| Formula | Symmetry | Case | Method | Result |
|---|---|---|---|---|
| PdNi2 | P-3m1 | - | PET-OMat-S (machine-learned potential) | mean atomic volume 12.5 A^3/atom |
| Zn3SSe2 | P3m1 | +1% uniaxial strain along [1-100] | HSE06@PBE | calculated band gap 2.44 eV |
| Sr2HfSnO6 | P4/mmm | at 6 GPa | LDA | mean atomic volume 12.9 A^3/atom |
| Pt3SnSSe7 | Pm, #6 | - | PBE+D3(BJ) | calculated band gap 0.00 eV |